Simulation summary

According to DFT-HSE06, VRu2Zn intermetallic [P4/mmm, #123] (at 8 gigapascals) has a DOS near E_F (about ±0.2 eV) of 0.444 states/eV per atom and a mean Fermi velocity ⟨v_F⟩ of 4.862 10⁵ m/s. At the r2SCAN+D3(BJ) level, ordered Al2Se1.5S1.5 [Cm, #8] (ε_[001] = -1%, uniaxial) shows an a of 19.25 Å, a unit cell dimension b of 3.668 Å, a length of lattice vector c of 6.242 Å, a mass per unit volume of 3.482 g/cm^3, an average nearest-neighbor distance of 2.315 Å and a shortest S–X distance (X in the first shell) of 2.201 Å. At the DFT-PBEsol level, the cesium rubidium bismuth fluoride CsRbBi2F8 [C2, #5] shows a formation energy per atom of -2.57 eV/atom. At the DFT-r2SCAN level, PdAuSn4 intermetallic [P4/mmm, #123] shows a DOS near E_F (about ±0.4 eV) of 0.415 states/eV per atom. According to DFT-HSE06, the indium copper sulfide InCuS2 [P3m1, #156] has a calculated band gap E_g of 1.49 eV. As measured, InCuS2 (chalcopyrite, I-42d) has a band gap of 1.53 eV (300 K). According to SevenNet-0 (machine-learned potential), Ba4MgIn intermetallic [P4/mmm, #123] has a cell volume per atom of 48.3 Å3/atom. According to MS-PBEl, the hafnium titanium niobium carbide HfTiNbC3 [I4mm, #107] has a DOS near E_F (about ±0.2 eV) of 0.245 states/eV per atom. At the DFT-r2SCAN level, ordered Ga0.75Al0.25Sb [Amm2, #38] (+2.4% [001] uniaxial strain, lateral dimensions fixed) shows a ΔE vs. the undeformed cell of 4.423 meV/atom and a longitudinal stress in uniaxial tension (+) or compression (−) of 2.014 GPa. According to PET-MAD-S 1.6+D3(BJ) (machine-learned potential), Ba2HFBr2 [P-4m2] has a bulk modulus of 38 GPa. At the DFT-r2SCAN level, V3GaO8 [Cm] shows a cell volume per atom of 11.2 Å3/atom. According to r2SCAN+SOC, the tantalum palladium antimonide Ta2PdSb3 [P-4m2, #115] has a DOS near E_F (about ±0.4 eV) of 0.557 states/eV per atom. At the DFT-r2SCAN level, the potassium indium oxide KInO2 [Pna21, #33] shows a minimum optical phonon frequency ω_min at the Γ point (imaginary modes negative) of 75.22 cm⁻¹. According to rVV10, GeSbSe3 [R-3, #148] has a minimum optical phonon frequency ω_min at the Γ point (imaginary modes negative) of 34.50 cm⁻¹. According to N12, Ga4Al3P3Sb4 [R3m, #160] ([0001], [1-100] shear strain component = +6.75%) has a calculated band gap E_g of 0.00 eV. According to r2SCAN+SOC, InAlB2As4 [Pmm2, #25] has a calculated band gap E_g of 0.30 eV. At the DFT-HSE06 level, Au4CuIn intermetallic [C2/m, #12] (cell parameters taken from Au4AgIn) shows a DOS near E_F (about ±0.2 eV) of 0.264 states/eV per atom. At the DFT-r2SCAN level, V5Ir intermetallic [Cmmm, #65] shows a DOS near E_F (about ±0.2 eV) of 0.732 states/eV per atom. According to DFT-r2SCAN, Zr2TiRh intermetallic [P4/mmm, #123] has a formation energy per atom of -0.41 eV/atom. According to DFT-r2SCAN, VZn3Ga3 intermetallic [R-3m, #166] has an intrinsic resistivity at 300 K of 15.3 micro-ohm cm. At the DFT-HSE06 level, HfZrCuIn intermetallic [I4/mmm, #139] (at 15 gigapascals) (remark: without LO-TO splitting) shows a top zone-centre optical mode of 245 cm⁻¹. At the PBEsol+U level, CdHg2ZnTe2S2 [Amm2, #38] (remark: doubtful: it includes the strain energy of another functional's geometry) shows a formation energy referenced to the Amm2 phases of CdHg2ZnTe4 and CdHg2ZnS4 of 42.16 meV/atom. According to N12, MgCdZn2O4 [Cmmm] has a calculated band gap E_g of 1.30 eV. According to DFT-HSE06, AgCu4Sn [F-43m] (remark: without LO-TO splitting) has a top zone-centre optical mode of 292 cm⁻¹. According to DFT-PBEsol, ordered Cd0.25Zn0.75Te [R3m, #160] (+4.5% [11-20] uniaxial strain, lateral dimensions fixed) (remark: doubtful) has a mean high-frequency relative permittivity of 9.383 and a zero-frequency electronic refractive index (directional average) of 3.063. According to Stillinger-Weber (force field), Hg4SSe2Te [P3m1, #156] has a minimum optical phonon frequency ω_min at the Γ point (imaginary modes negative) of 29.35 cm⁻¹. At the PET-OMat-S (machine-learned potential) level, half-Heusler TiPtGe [F-43m, #216] (biaxially strained by +1.6% in the (001) plane) (remark: without LO-TO splitting) shows a top zone-centre optical mode of 236 cm⁻¹. According to DFT-r2SCAN, CaZrIr2 [P4/mmm] (-3% biaxial strain in the (001) plane) has a strain perpendicular to the (001) plane of 2.822 %. At the MS0 level, the calcium cadmium zinc selenide CaCd2ZnSe4 [R3m, #160] shows a cell volume per atom of 29.0 Å3/atom. At the PBE0 level, the lithium silver niobium sulfide LiAg2NbS4 [P-42m, #111] shows a largest normal-mode wavenumber at the simulation cell's Brillouin-zone center of 446.4 cm⁻¹. At the DFT-r2SCAN level, the magnesium telluride MgTe [F-43m, #216] shows a mass per unit volume of 3.733 g/cm^3, an average nearest-neighbor distance of 2.800 Å, an a of 6.466 Å and a mean separation ⟨d⟩ between magnesium and its 4 closest neighbors of 2.800 Å. Experimentally, it has a = 6.42 Å (zincblende). Experimentally, MgTe (wurtzite, P63mc) has a density of 3.85 g/cm³. According to DFT-PBEsol, AgCu8 [I4/mmm] has a formation energy per atom of 0.04 eV/atom. According to AM05, the scandium indium aluminum nitride Sc2InAlN4 [R3m, #160] has a CBM effective mass of 0.43 m_e.